Calculated properties

crystal & space group & method & remark & formation enthalpy [eV/atom] \\
\hline
Ba3SSe2 & C2/c, no. 15 & WC & doubtful: it includes the strain energy of another functional's geometry & -2.25 \\
L12 Ni3Pt & - & RPA@PBEsol & doubtful: it includes the strain energy of another functional's geometry & -0.09 \\
AgCuHgSnS4 & I-4 & PET-OMat-S (machine-learned potential) & - & -0.27 \\
GaZn2YMg & I-4m2, no. 119 & HSE & - & -0.36 \\
Cu3MgB & Pm-3m, no. 221 & MACE-MPA-0 (machine-learned potential) & - & 0.06 \\
Ga5InP6 & R3, no. 146 & MS-PBEl & - & -0.36 \\
BiHf2N & P6_3/mmc, no. 194 & PET-OMat-S (machine-learned potential) & doubtful: it relaxed to a cell whose proportions differ from the given one's by over 8% & -0.82 \\
RhAgSrH6 & F-43m, no. 216 & GGA-PBEsol & - & -0.35 \\
ordered CdS0.25Se0.5Te0.25 & R3m, no. 160 & PET-OMat-S (machine-learned potential) & - & -0.57 \\
GaAlBaB2O7 & R3, no. 146 & SevenNet-0+D3(BJ) (machine-learned potential) & - & -2.65 \\
In3Tl2Br3I2 & C2/m, no. 12 & GGA-PBEsol & - & -0.70 \\
PbLi2F6 & P-31m, no. 162 & GGA-PBEsol & - & -2.44 \\
Cu2AgMg & I-4m2, no. 119 & PET-OMAD-S (machine-learned potential) & - & -0.04 \\
CuB2O4 & C2/c, no. 15 & MS-B86bl & not the ground state & -1.72 \\
Pd3Ti2 & C2/m, no. 12 & WC & doubtful: it includes the strain energy of another functional's geometry & -0.60 \\
TiCu3Ga4 & P4/mmm & GGA-PBEsol & - & -0.18 \\
SnRaF6 & R-3, no. 148 & GGA-PBEsol & - & -3.08 \\
CuAg2AsO4 & P1, no. 1 & SevenNet-0 (machine-learned potential) & - & -0.67 \\
ordered MgSe0.5Te0.5 & I-42d, no. 122 & GGA-PBEsol & - & -1.01 \\
Rb2Mg2H4ClF & I4/mmm & PET-MAD-S 1.6 (machine-learned potential) & - & -1.10 \\
Al3CuNi2 & Cmmm, no. 65 & MACE-MPA-0 (machine-learned potential) & - & -0.51 \\
ordered Mg0.5Cd0.5Te & Cm, no. 8 & rSCAN & doubtful: it includes the strain energy of another functional's geometry & -0.80 \\
Mo4NbTi & F-43m, no. 216 & HSE & - & 0.03 \\
NbTa5C3 & Cm, no. 8 & GGA-PBEsol & - & -0.61 \\